Simulation summary

Formula	Symmetry	Case	Theory	Remark	Result
amorphous InGaZnO_x (In/Ga/Zn molar ratio 2/2/1)	-	O atom (bonded to 2 In and 1 Ga; 3.37 Å from the defect) at interstitial H (charge +1; as a hydroxyl; nearest metals In at 2.4 Å, In at 2.6 Å, Ga at 2.7 Å, In at 3.1 Å and In at 3.3 Å)	LAK on r²SCAN geometries	such values missed their lab check; a learned potential made the glass; includes a lasting rearrangement of the glass	quadrupole coupling C_Q of ¹⁷O 4.88 MHz
bixbyite In2O3	Ia-3	S on O's site, neutral, 1e20 defects/cm³, 300 K, relaxation-time approximation	HSE06 (partly with r²SCAN force constants) + T-matrix and Boltzmann transport	the same calculation in r2SCAN missed its lab check	phonon frequency (below which 50% of the heat is carried) 1.4 THz; phonon mean free path (below which 50% of the heat is carried) 120 nm
reaction Ru(dmbd)(CO)3(g) + 15/2 O2(g) → Ru(s) + 9 CO2(g) + 5 H2(g)	-	dmbd: 2,3-dimethylbutadiene	rev-vdW-DF2	this method missed its lab check, putting depositions too far uphill	electronic reaction energy -29.73 eV; reaction free energy with each gas at 1 bar (200 °C) -33.22 eV; reaction free energy with each gas at 1 bar (300 °C) -33.80 eV; reaction free energy with each gas at 1 bar (400 °C) -34.39 eV
diffusion of the Si vacancy along the coincidence interface of Pnma NiSi(010) with Ta-terminated WC-type TaN(0001)	-	matched at 5:19 surface cells, rotated by 7.4°, TaN strained by 3.5% and -3%	r2SCAN	this method missed its lab check; an idealized interface	segregation energy from the same defect in bulk NiSi (negative if bound) -0.95 eV
gas-phase reaction GaMe2(SMe) → GaMe2 + SMe	-	-	PBE0-D3(BJ)	-	Ga-S distance to the leaving ligand in the reactant 2.198 Å; total Wiberg-Mayer bond order to the leaving ligand 1.10; relaxed force constant of the bond that breaks 203 N/m; Bader charge on the leaving ligand in the reactant -0.49 e; electronic dissociation energy to unrelaxed fragments 360 kJ/mol
an O vacancy holding two H in amorphous In-Ga oxide (In:Ga = 2:1)	-	8 sampled sites that can trap electrons, Fermi level at the conduction band minimum	HISS	a learned potential made the glass; not checked against measurements	share of sites whose stable charge is +2 100 %
B4 ZnO	-	zirconium on the zinc site, charge +2, atom: Zn with 4 O at 1.93 to 2.08 Å, 3.3 Å from the defect	r2SCAN	-	Bader charge of Zn (ground state) 1.27 e; change in the Bader charge of Zn (from the perfect crystal) 0.00 e
the aqueous cleavage of the Si-Ge bond of Si(OH)3-GeH3 (a cluster model of SiGe) by HF2⁻	-	3 further explicit waters, etchant at 1 mol/L, associative path	LC-ωPBE-D3(BJ)/SMD//B3LYP-D4	this method missed its lab check; in ωB97M-V/SMD it lies below a neighboring minimum, so is no barrier from that side	Gibbs energy of the third transition state relative to the separated reactants (H transfer, 25 °C) 33.6 kJ/mol
first intermediate in the aqueous cleavage of the Si-N bond of Si(CH3)(NH2)2-NHSiH3 (a cluster model of SiCN) by water	-	3 further explicit waters, in pure water, associative path; at this point: adduct	ωB97M-V/SMD//B3LYP-D4	-	Si-N Wiberg bond order (bond to the leaving group) 0.75; intrinsic atomic orbital charge on the central Si 1.67 e; intrinsic atomic orbital charge on the leaving N -1.17 e; Si-O Wiberg bond order (new bond) 0.56
a-SiO2 with free OH groups (restructured, HF uptake of 2.8 molecules nm⁻²)	-	A = 1.45 nm² per surface cell	r²SCAN+rVV10	a rebuilt layer, which a real surface needn't reach; one patch of a glass that a learned potential made	number of broken back bonds in the cell 8
SiF adsorbed on Ir(111)	-	lateral cell area: 1.03 nm²	RPBE//rev-vdW-DF2	-	mean formation energy per adsorbate (1.0 per nm², against HF(g), SiH4(g) and H2(g)) -2.77 eV; mean formation energy per adsorbate (3.9 per nm², against HF(g), SiH4(g) and H2(g)) -2.68 eV; mean formation energy per adsorbate (5.8 per nm², against HF(g), SiH4(g) and H2(g)) -2.59 eV; mean formation energy per adsorbate (7.8 per nm², against HF(g), SiH4(g) and H2(g)) -2.41 eV; mean formation energy per adsorbate (9.7 per nm², against HF(g), SiH4(g) and H2(g)) -2.19 eV; mean formation energy per adsorbate (10.7 per nm², against HF(g), SiH4(g) and H2(g)) -2.00 eV
neutral aqueous hydrolysis of SiF3–OSi(OH)2F (a cluster mimicking SiO2) at the Si–O bond	-	3 additional explicit water molecules, pure water, associative mechanism	LC-ωPBE-D3(BJ)/SMD//B3LYP-D4	this method missed its lab check	Gibbs energy of the fourth transition state relative to the separated reactants (Si-O breaks, 25 °C) 23.1 kJ/mol; Gibbs energy of the product complex relative to the separated reactants (25 °C) 9.5 kJ/mol
H-terminated Ge(110) (apart from the reaction site)	-	band of the antisymmetric deformation of CH3 bonded to Si (2 modes per cell) at the reacting site after the step SiH3CH3(g) → SiH2CH3* + H* (at two bonded surface atoms (bare Ge and bare Ge)), A_cell = 1.4 nm²	rev-vdW-DF2	the product may have lower forms	harmonic wavenumber (intensity-weighted mean) 1401 cm-1
sellaite (MgF2)	-	nitrogen on the fluorine site	DD-RSH-CAM	-	distance from the N atom to its nearest neighbour, Mg (charge -1) 1.94 Å; displacement of the N atom from the lattice site (charge -1) 0.07 Å; distance from the N atom to its nearest neighbour, Mg (charge -2) 1.92 Å; displacement of the N atom from the lattice site (charge -2) 0.32 Å
Ir_3/1T-HfS2 (monolayer)	-	putative ground state, reactive adsorption included	PBEsol	the same calculation in r2SCAN+rVV10 missed its lab check; it reacts with the surface, and a lower structure may well be missing	binding energy per atom against isolated adatoms (positive if bound) 1.16 eV; energy per atom relative to the bulk metal 1.07 eV; binding energy per atom against free atoms (positive if bound) 7.31 eV
Mo	No. 229	interstitial hydrogen atom, most stable position, H coordination: 4 Mo	r2SCAN	-	vibrational energy ħω of H in the fixed host (lowest of three modes) 133 meV; vibrational energy ħω of H in the fixed host (middle of three modes) 186 meV; vibrational energy ħω of H in the fixed host (highest of three modes) 186 meV
isolated neutral Mo–Ag diatomic system	-	lowest state found, head-on (180° c.m. scattering), c.m. energies	scalar-relativistic PBE0	not checked against measurements	distance of closest approach (at 1000 eV) 0.692 Å; distance of closest approach (at 3000 eV) 0.4911 Å
free-standing (100) slab of tetragonal (P42/nmc) HfO2 with 8 cation layers	-	reference cell for hkl: 3.6 × 3.6 × 5.2 Å, O → NH substitutions per face: 3 per 37 Å²	r²SCAN+rVV10	not checked against measurements; it may have no barrier to the lower form; only metastable	effective coordination number in cation layer 1 (counted from the surface, mean of both faces) 5.6; effective coordination number in cation layer 2 (counted from the surface, mean of both faces) 6.6; effective coordination number in cation layer 3 (counted from the surface, mean of both faces) 7.0; effective coordination number in cation layer 4 (counted from the surface, mean of both faces) 6.8
β-ZrF4(100) with one extra ZrF4 unit	-	reaction Zr(hfac)2* + 2 F* → ZrF2(hfac)2(g) at the added Zr atom (originally bonded to 6 F), A = 1.54 nm² per surface cell	r²SCAN+rVV10	not checked against measurements	desorption energy of the etch product 2.61 eV
Pt	No. 225	B–vacancy complex, B coordination: 5 Pt, incl. E_f(vacancy), B source: B2H6, H2 released	r²SCAN+rVV10 on rescaled r²SCAN geometries	not checked against measurements; run without spin, though r2SCAN would give the crystal moments	solution energy (without zero-point energy) 0.25 eV; solution energy (with zero-point energy from r2SCAN) -0.08 eV
amorphous InGaZnO_x (In/Ga/Zn molar ratio 10/1/1)	-	In atom (bonded to 5 O; 2.92 Å from the defect) at an O vacancy (charge +2; the missing O was bonded to 3 In; nearest metals In at 2.1 Å, In at 2.3 Å, In at 2.5 Å, In at 2.9 Å and In at 3.4 Å)	LAK on r²SCAN geometries	such values missed their lab check, which had only other elements; a learned potential made the glass	quadrupole coupling C_Q of ¹¹⁵In 252 MHz
bare (001) face of TiSi2 in the C54 structure (Strukturbericht notation)	-	HfCl4 adsorbed on a full inhibitor layer of acetylacetone (enol) (bound by Hacac → C5H7O2* + H*; 2.6 per nm²), slab cell with a surface area of 1.57 nm²	r²SCAN+rVV10	the slab has a lower form	shortest distance from the molecule's Hf to an inhibitor's C 2.81 Å; height of the precursor's Hf above the undisturbed layer's top heavy atom 1.8 Å; net Bader charge of the adsorbed molecule -0.08 e
aqueous Ge-Si scission with F⁻ as the etching species (Ge(SiH3)(OH)2-SiH3 cluster for SiGe)	-	microsolvated by 4 extra waters, 1 mol/L etchant, associative route	LC-ωPBE-D3(BJ)/SMD//B3LYP-D4	this method missed its lab check	Gibbs energy of the product complex relative to the separated reactants (25 °C) 6.4 kJ/mol
an adatom of W on free-standing monolayer WS2 (2H) under 2% biaxial tension	-	-	r²SCAN+rVV10	the same atoms are lower as another defect; such values missed their lab check	transition level above valence band (+1/0) 0.20 eV; transition level below conduction band (+1/0) 1.28 eV; transition level relative to the vacuum level (+1/0) -5.62 eV; transition level above valence band (0/-1) 1.55 eV; transition level below conduction band (0/-1) -0.08 eV; transition level relative to the vacuum level (0/-1) -4.27 eV
Mo in place of one Sc atom 2.6 Å below the Sc-terminated ScSi(010) surface	-	axes c < a < b	r²SCAN+rVV10 on rescaled rev-vdW-DF2 geometries	the same calculation in rev-vdW-DF2 missed its lab check on pure metals; run without spin, though it may be magnetic; reference state: run without spin, though it may be magnetic	segregation energy (from the like site 4.8 Å deep, negative if this site is favored) 0.17 eV
hcp Re (20-21)[1-210] symmetric tilt grain boundary	-	-	PBEsol	not checked against measurements	work of separation 6.14 J/m²
ZnInGaO4	No. 160	zirconium on the zinc site, ordered structure, +2 charge state, defect concentration 1×10²⁰ cm⁻³, electron-phonon scattering neglected	HSE06 (partly with r²SCAN force constants) + T-matrix and Boltzmann transport	the same calculation in r2SCAN missed its lab check on dopants that give free carriers; the defect's scattering is probably a little low; the real, disordered material conducts heat much less well	mean phonon-defect scattering rate from the force-constant change alone (0.5 THz) 0.014 ns⁻¹; mean phonon-defect scattering rate from the force-constant change alone (1 THz) 0.19 ns⁻¹; mean phonon-defect scattering rate from the force-constant change alone (1.5 THz) 1.1 ns⁻¹; mean phonon-defect scattering rate from the force-constant change alone (2 THz) 6.2 ns⁻¹; mean phonon-defect scattering rate from the force-constant change alone (3 THz) 45 ns⁻¹; mean phonon-defect scattering rate from the force-constant change alone (4 THz) 29 ns⁻¹
gas-phase reaction W(CH3)6 → W(CH3)5 + CH3	-	-	rev-vdW-DF2//PBE0-D3(BJ)	-	reaction enthalpy at 298 K 163.9 kJ/mol
ZrSb	P213	r2SCAN structure	HSE06	-	product ρλ of resistivity and mean free path (constant mean free path) 18.9 ×10⁻¹⁶ Ω m²
first intermediate in silicon nitride wet etching, modeled as aqueous Si-N hydrolysis of the Si(NH2)3-N(SiH3)2 cluster with assistance from H2SO4	-	3 further explicit waters, etchant at 1 mol/L, its parts already together, associative path; at this point: adduct	B3LYP-D4/C-PCM	-	Si-N distance (bond to the leaving group) 1.730 Å; Si-O distance (new bond) 1.864 Å; angle between the new bond and the bond to the leaving group 92 degrees
body-centered cubic Na	-	at the r2SCAN equilibrium geometry	HSE06 + Boltzmann transport with a constant mean free path	the same calculation in r2SCAN missed its lab check	apparent carrier density from the size of the mean Hall coefficient at 295 K 2.66 ×10²² cm⁻³; Hall mobility at 295 K per nm of mean free path 1.65 cm²/(V s)
TiO2(101) (anatase, clean surface)	-	ordered monolayer of the phosphonic acid C4H11O3P (R-PO(OH)2 → RPO3H* + H*, R = butyl, H* on a surface anion), coverage 5.17 molecules nm⁻², 2 per surface cell	rev-vdW-DF2	this kind of calculation missed its lab check; protons moved, so the layer isn't quite the equation's product	monolayer thickness (from the uncoated surface's top atom to the molecules', not counting H) 7.6 Å